compound, system, functional, remark, result
carbon interstitial in the subsurface region of Ir(100), "1.7 C atoms/nm², most stable site 2.15 to 4.3 Å deep", r²SCAN+rVV10 on rescaled rev-vdW-DF2 geometries, "the same calculation in rev-vdW-DF2 missed its lab check on pure metals; the real surface reconstructs, unlike this one", ΔE_abs of C vs. gas-phase CH4 − 2 H2 (negative = exothermic) 3.71 eV; energy with respect to surface-adsorbed C 2.75 eV
subsurface interstitial N under the stepped Mo(321) surface, "1.8 N atoms/nm², most stable site up to 2.15 Å deep", r²SCAN+rVV10 on rescaled rev-vdW-DF2 geometries, the same calculation in rev-vdW-DF2 missed its lab check on pure metals, absorption energy of N relative to NH3(g) − 3/2 H2(g) (negative = exothermic) 0.88 eV; energy with respect to surface-adsorbed N 1.59 eV
subsurface interstitial Cl under the Ni/Si-terminated NiSi(111) surface, "axes b < a < c, 1.3 Cl atoms/nm², most stable site 2.15 to 4.3 Å deep", RPBE on rescaled rev-vdW-DF2 geometries, "the same calculation in rev-vdW-DF2 missed its lab check on pure metals; a whole plane shifted sideways, so it may depend on the slab's size; metastable, as a structure with a displaced host atom lies over 1 eV lower", "energy of absorption per Cl atom from HCl gas, releasing ½ H2 gas (negative for exothermic uptake) 5.68 eV; energy with respect to surface-adsorbed Cl 6.93 eV"
boron interstitial in the subsurface region of Cu(111), "2.0 B atoms/nm², most stable site up to 2.15 Å deep", BEEF-vdW on rescaled rev-vdW-DF2 geometries, the same calculation in rev-vdW-DF2 missed its lab check on pure metals, absorption energy of B relative to BH3(g) − 3/2 H2(g) (negative = exothermic) 0.54 eV; energy with respect to surface-adsorbed B -0.73 eV